With PBEsol, we obtain for SrCaMn₈As₄ [P2/m, #10] (remark: doubtful) a formation enthalpy of -0.41 eV/atom.
Calculations on MgTiO₃ [P4mm, #99] with MACE-MPA-0+D3(BJ) (machine-learned potential) yield a formation enthalpy of -2.91 eV/atom. As measured, MgTiO3 (trigonal, R-3) has a formation enthalpy of -1572.6 kJ/mol (298 K).
Calculations on VSnS3Se [Ima2] with r2SCAN yield a formation enthalpy of -0.67 eV/atom.
Calculations on Fe₃Sn [Pm3̄n, #223] with HSE06 (remark: doubtful: it includes the strain energy of another functional's geometry) yield a formation enthalpy of 0.03 eV/atom.
With r2SCAN, we obtain for MgSc₅Ni₃Ag₃ [Imm2, #44] a formation enthalpy of -0.30 eV/atom.
With HSE06, we obtain for Pd₃GeSe₅ [R3, #146] (remark: doubtful: it includes the strain energy of another functional's geometry) a formation enthalpy of -0.27 eV/atom.
With MACE-MPA-0 (machine-learned potential), we obtain for AgCu₂AsSe₄ [P4̄2m, #111] a formation enthalpy of 0.02 eV/atom.
Calculations on Sb4Te3 [R-3m] with r2SCAN+D4+SOC (remark: doubtful: it includes the strain energy of another functional's geometry) yield a formation enthalpy of -0.08 eV/atom.
With SCAN, we obtain for YScAl₂N₄ [I4̄m2, #119] (remark: doubtful: it includes the strain energy of another functional's geometry) a formation enthalpy of -1.52 eV/atom.
Calculations on ScPO₄ [P6₂22, #180] with r2SCAN yield a formation enthalpy of -3.06 eV/atom.
With MACE-MPA-0 (machine-learned potential), we obtain for Mn₅PdCo₆ [Cmmm, #65] a formation enthalpy of 0.02 eV/atom.
Calculations on Mn₂Fe₅Ni [P4mm, #99] with PBEsol yield a formation enthalpy of 0.07 eV/atom.
With r2SCAN, we obtain for TiRu₂Al₅ [Pmmm, #47] a formation enthalpy of -0.48 eV/atom.
Calculations on Zn₅SeTe₄ [I4̄m2, #119] with LDA (remark: doubtful: it includes the strain energy of another functional's geometry) yield a formation enthalpy of -0.45 eV/atom.
Calculations on HfB₁₂ [Fm3̄m, #225] with PBEsol yield a formation enthalpy of -0.20 eV/atom.
Calculations on Ca2ScPt7P3 [I-4m2] with r2SCAN+SOC yield a formation enthalpy of -1.12 eV/atom.
Calculations on In₂GaAl₂BAs₆ [P1, #1] (ordered, space group P1, 60% unlike pairs) with PBEsol yield a formation enthalpy of -0.15 eV/atom.
Calculations on CrAg₃Te₄ [Ima2, #46] with r2SCAN yield a formation enthalpy of -0.06 eV/atom.
With r2SCAN, we obtain for CuHg₂InS₄ [Cm, #8] a formation enthalpy of -0.40 eV/atom.
Calculations on NpSb [Fm-3m] with PBEsol yield a formation enthalpy of 0.06 eV/atom.
Calculations on GeSnS₂Te₂ [P3̄m1, #164] with RPA@r2SCAN yield a formation enthalpy of -0.08 eV/atom.
Calculations on Hf₃C₂ [P4/mbm, #127] with HSE06 (remark: doubtful: it includes the strain energy of another functional's geometry) yield a formation enthalpy of -0.31 eV/atom.
Calculations on Mg3Cd2ZnSe6 [P-4m2] with LDA (remark: doubtful: it includes the strain energy of another functional's geometry) yield a formation enthalpy of -0.88 eV/atom.
Calculations on InAl₃STe₅ [Cm, #8] with HSE06 (remark: doubtful: it includes the strain energy of another functional's geometry) yield a formation enthalpy of -0.57 eV/atom.
With r2SCAN, we obtain for Hf₇SiC₂N₂ [Pmm2, #25] a formation enthalpy of -0.82 eV/atom.
Calculations on Pt2CuAl4 [R-3m] with MACE-MPA-0 (machine-learned potential) yield a formation enthalpy of -0.79 eV/atom.
Calculations on Na₂TlPSe₄ [I4̄2m, #121] with r2SCAN yield a formation enthalpy of -0.73 eV/atom.
With PET-OMat-S (machine-learned potential), we obtain for V8Co [I4/mmm] a formation enthalpy of -0.08 eV/atom.
With HSE06, we obtain for UFe₄Si₄ [I4/m, #87] (remark: not the ground state; doubtful: it includes the strain energy of another functional's geometry) a formation enthalpy of 0.11 eV/atom.
With HSE06, we obtain for Pb5Ge3O8 [Cm] a formation enthalpy of -1.09 eV/atom.
Calculations on GeBi₂S₂Te₂ [Imm2, #44] with LDA yield a formation enthalpy of -0.17 eV/atom.
With PBEsol, we obtain for YSc₂AlN₄ [Cm, #8] a formation enthalpy of -1.72 eV/atom.